Calculated properties

1. PdNi2P, (010) film, about 8 Å thick (on the ordered crystal's own axes), with Rh for the outermost Pd: HSE density of states within about 0.2 eV of the Fermi level 0.373 states/eV per atom
2. La2Pd3AuAs4 (space group No. 21), zirconium substitutional on lanthanum (Zr_La), 1/6 substitution: HSE substitution energy 3.0 eV